DFT results

low-density amorphous structure of InGaZnO4 at 4.75 grams per cubic centimetre, O atom (bonded to 2 In and 2 Zn; 3.17 Å from the defect) at an O vacancy holding one H (charge +1; as H on metal; the missing O was bonded to 1 In, 1 Ga and 1 Zn; nearest metals In at 2.0 Å, Zn at 2.0 Å, Ga at 3.4 Å, In at 3.6 Å and Zn at 4.1 Å) by LAK on r2SCAN geometries (remark: such values missed their lab check; a learned potential made the glass) → quadrupole coupling C_Q of ¹⁷O 1.37 MHz
amorphous 4:1:1 indium-gallium-zinc oxide, O atom (bonded to 2 In, 1 Ga and 1 Zn at 1.92 to 2.28 Å), pristine structure from quench run 2 by HSE06 on r2SCAN geometries (remark: such values missed their lab check; a learned potential made the glass) → quadrupole coupling C_Q of ¹⁷O 2.82 MHz
amorphous In-Ga-Zn oxide (In:Ga:Zn = 3:1:2), O atom (bonded to 1 Ga and 2 Zn at 1.79 to 2.05 Å), defect-free, quenched sample 4 by HSE06 on r2SCAN geometries (remark: such values missed their lab check; a learned potential made the glass) → quadrupole coupling C_Q of ¹⁷O -2.32 MHz
amorphous 2:1:1 indium-gallium-zinc oxide, O atom (bonded to 2 In and 1 Ga; 3.45 Å from the defect) at an O vacancy holding two H (charge +2; as one H on metal and a hydroxyl; the missing O was bonded to 3 In; nearest metals In at 1.9 Å, In at 2.1 Å, In at 2.3 Å, In at 3.1 Å and Ga at 3.3 Å) by HSE06 on r2SCAN geometries (remark: such values missed their lab check; a learned potential made the glass) → quadrupole coupling C_Q of ¹⁷O 3.26 MHz
In-Zn-O in the amorphous phase (In:Zn at. ratio 1:3), O atom (bonded to 1 In and 3 Zn; 3.28 Å from the defect) at interstitial H (charge +1; as a hydroxyl; nearest metals Zn at 2.4 Å, Zn at 2.4 Å, Zn at 2.5 Å, Zn at 2.9 Å and Zn at 2.9 Å) by HSE06 on r2SCAN geometries (remark: such values missed their lab check; a learned potential made the glass; the sign means little, as η is near 1) → quadrupole coupling C_Q of ¹⁷O -3.17 MHz
In-Zn-O in the amorphous phase (In:Zn at. ratio 1:1), O atom (bonded to 2 In and 1 Zn; 1.47 Å from the defect) at interstitial H (charge +1; as a hydroxyl; nearest metals Zn at 2.2 Å, Zn at 2.3 Å, In at 2.4 Å, Zn at 2.8 Å and In at 2.9 Å) by r2SCAN (remark: such values missed their lab check; a learned potential made the glass) → quadrupole coupling C_Q of ¹⁷O 3.15 MHz, field-gradient asymmetry η 0.76
amorphous 1:2:1 indium-gallium-zinc oxide, O atom (bonded to 1 In, 1 Ga and 2 Zn; 3.93 Å from the defect) at interstitial H (charge -1; as H on metal; nearest metals Ga at 1.7 Å, Zn at 1.7 Å, Ga at 2.5 Å, Zn at 2.7 Å and Ga at 3.0 Å) by HSE06 on r2SCAN geometries (remark: such values missed their lab check; a learned potential made the glass; usually not the lowest form at this charge; includes a lasting rearrangement of the glass) → quadrupole coupling C_Q of ¹⁷O 3.15 MHz
amorphous In-Ga oxide (In:Ga = 3:1), O atom (bonded to 3 In and 1 Ga; 3.22 Å from the defect) at an O vacancy (charge 0; the missing O was bonded to 3 In and 1 Ga; nearest metals Ga at 1.6 Å, In at 1.9 Å, In at 2.4 Å, In at 2.5 Å and In at 3.7 Å) by r2SCAN (remark: such values missed their lab check; a learned potential made the glass) → quadrupole coupling C_Q of ¹⁷O -2.41 MHz, field-gradient asymmetry η 0.52
amorphous Ga-Zn oxide (Ga:Zn = 1:2), O atom (bonded to 3 Ga and 1 Zn; 3.80 Å from the defect) at interstitial H (charge +1; as a hydroxyl; nearest metals Ga at 2.4 Å, Zn at 2.5 Å, Zn at 2.5 Å, Zn at 2.6 Å and Zn at 2.8 Å) by LAK on r2SCAN geometries (remark: such values missed their lab check; a learned potential made the glass; includes a lasting rearrangement of the glass) → quadrupole coupling C_Q of ¹⁷O 1.94 MHz
am-Ga2O3, O atom (bonded to 3 Ga; 3.10 Å from the defect) at interstitial H (charge +1; as a hydroxyl; nearest metals Ga at 2.3 Å, Ga at 2.4 Å, Ga at 2.5 Å, Ga at 2.7 Å and Ga at 3.1 Å) by r2SCAN (remark: such values missed their lab check; a learned potential made the glass) → quadrupole coupling C_Q of ¹⁷O 4.89 MHz, field-gradient asymmetry η 0.22
amorphous In-Ga-Zn oxide (In:Ga:Zn = 2:1:2), O atom (bonded to 2 In, 1 Ga and 1 Zn at 1.99 to 2.29 Å), defect-free, quenched sample 1 by LAK on r2SCAN geometries (remark: such values missed their lab check; a learned potential made the glass) → quadrupole coupling C_Q of ¹⁷O 1.63 MHz
amorphous 3:1:1 indium-gallium-zinc oxide, O atom (bonded to 3 In and 1 Ga; 3.84 Å from the defect) at an O vacancy holding one H (charge +1; as H on metal; the missing O was bonded to 2 In and 2 Zn; nearest metals Zn at 2.0 Å, In at 2.1 Å, In at 2.4 Å, Zn at 2.6 Å and Zn at 3.1 Å) by LAK on r2SCAN geometries (remark: such values missed their lab check; a learned potential made the glass) → quadrupole coupling C_Q of ¹⁷O 2.98 MHz
amorphous 1:3:6 indium-gallium-zinc oxide, O atom (bonded to 1 In and 3 Zn; 3.41 Å from the defect) at interstitial H (charge -1; as H on metal; nearest metals Zn at 1.7 Å, In at 1.8 Å, In at 2.7 Å, Zn at 3.3 Å and In at 3.4 Å) by LAK on r2SCAN geometries (remark: such values missed their lab check; a learned potential made the glass; usually not the lowest form at this charge) → quadrupole coupling C_Q of ¹⁷O -1.84 MHz
In-Ga-O in the amorphous phase (In:Ga at. ratio 1:1), O atom (bonded to 3 Ga; 2.81 Å from the defect) at an O vacancy holding two H (charge 0; as two H on metals; the missing O was bonded to 1 In and 2 Ga; nearest metals Ga at 1.8 Å, In at 2.1 Å, Ga at 2.9 Å, Ga at 3.0 Å and Ga at 3.3 Å) by HSE06 on r2SCAN geometries (remark: such values missed their lab check; a learned potential made the glass; includes a lasting rearrangement of the glass) → quadrupole coupling C_Q of ¹⁷O 6.34 MHz
amorphous In-Ga-Zn oxide (In:Ga:Zn = 2:2:1), O atom (bonded to 3 In; 3.91 Å from the defect) at interstitial H (charge -1; as H on metal; nearest metals In at 1.9 Å, In at 2.0 Å, In at 2.2 Å, Zn at 2.9 Å and Ga at 3.2 Å) by HSE06 on r2SCAN geometries (remark: such values missed their lab check; a learned potential made the glass; usually not the lowest form at this charge) → quadrupole coupling C_Q of ¹⁷O 4.62 MHz
In-Zn-O in the amorphous phase (In:Zn at. ratio 2:1), O atom (bonded to 2 In and 2 Zn at 2.01 to 2.19 Å), pristine structure from quench run 1 by LAK on r2SCAN geometries (remark: such values missed their lab check; a learned potential made the glass) → quadrupole coupling C_Q of ¹⁷O 3.83 MHz
am-In2O3, O atom (bonded to 5 In; to 4 In without the defect; 3.98 Å from the defect) at interstitial H (charge +1; as a hydroxyl; nearest metals In at 2.6 Å, In at 2.6 Å, In at 2.9 Å, In at 3.0 Å and In at 3.2 Å) by HSE06 on r2SCAN geometries (remark: such values missed their lab check; a learned potential made the glass) → quadrupole coupling C_Q of ¹⁷O -2.06 MHz
amorphous 5:1:3 indium-gallium-zinc oxide, O atom (bonded to 3 In; 3.99 Å from the defect) at an O vacancy holding two H (charge +2; as one H on metal and a hydroxyl; the missing O was bonded to 3 In and 1 Zn; nearest metals In at 2.0 Å, In at 2.5 Å, In at 2.6 Å, Zn at 2.6 Å and In at 3.6 Å) by LAK on r2SCAN geometries (remark: such values missed their lab check; a learned potential made the glass) → quadrupole coupling C_Q of ¹⁷O 3.43 MHz
amorphous 1:3:2 indium-gallium-zinc oxide, O atom (bonded to 2 Ga and 1 Zn at 1.82 to 2.00 Å) (the lower in coupling of 2 such), pristine structure from quench run 7 by r2SCAN with semicore states (remark: such values missed their lab check; a learned potential made the glass) → quadrupole coupling C_Q of ¹⁷O 5.44 MHz